Simulation summary

Mg2Ga2S5 (magnesium gallium sulfide), 2D form, two layers, parallel, S over Ga | rVV10 | ionization potential (IP) 5.70 eV
germanium monophosphide, 2D form | rVV10 | ionization potential (IP) 5.88 eV
chromium thiochloride, 2D form | HSE06 (remark: doubtful) | ionization potential (IP) 7.88 eV
boron monoselenide, 2D form, two layers, turned 180°, Se over Se | mBEEF | ionization potential (IP) 5.97 eV
gallium monoselenide, 2D form | LDA | ionization potential (IP) 6.03 eV
Sb2S2Te, 2D form, two layers, parallel, S over Sb | LDA | ionization potential (IP) 6.07 eV
PbAt2, 2D form | HSE06 | ionization potential (IP) 6.37 eV
CaTlSCl, sheet, two layers, parallel, Tl over Ca | HSE12s (remark: doubtful) | ionization potential (IP) 7.56 eV
ZrSeHI, 2D form, two layers, parallel, Se over H | HSE06+D3 (remark: doubtful) | ionization potential (IP) 3.23 eV
VSe2H, 2D form, two layers, parallel, Se over V | r²SCAN+D3(BJ) | ionization potential (IP) 5.68 eV
Pb2Bi2S5 (lead bismuth sulfide), 2D form, two layers, turned 180°, S over S | r²SCAN+rVV10 | ionization potential (IP) 6.32 eV
SrH2S2, 2D form, two layers, parallel, H over Sr | LDA | ionization potential (IP) 5.23 eV
Sb2SSe2, 2D form, two layers, parallel, Se over Se | r²SCAN+D3(BJ) | ionization potential (IP) 5.41 eV